{"compound": "MgRh2Y2", "space_group": "Immm", "system": "P = 3 GPa", "method": "r2SCAN", "longest Rh–X distance (X = first-shell neighbor) [Å]": 3.183, "relative change in volume ΔV/V_0 [%]": -2.886}
{"compound": "Hf2NbRh6Zn3", "space_group": "Immm", "system": "[010] axis strained uniaxially by -2.25%", "method": "r2SCAN", "longest Rh–X distance (X = first-shell neighbor) [Å]": 3.182, "mean lateral strain ε_lat [%]": 0.931}
{"compound": "Mg3RhGa2", "space_group": "Immm", "method": "r2SCAN", "longest Rh–X distance (X = first-shell neighbor) [Å]": 2.727}
{"compound": "Al4NiRhRu2", "space_group": "Pmm2", "system": "[100] axis strained uniaxially by -3%", "method": "r2SCAN", "longest Rh–X distance (X = first-shell neighbor) [Å]": 2.995, "mean lateral strain ε_lat [%]": 0.835}
{"compound": "CoRhTa", "space_group": "C2/m", "system": "(001) in-plane biaxial strain of -1.5%", "method": "r2SCAN", "longest Rh–X distance (X = first-shell neighbor) [Å]": 2.756, "ε_⊥ (normal to the (001) plane) [%]": 1.366}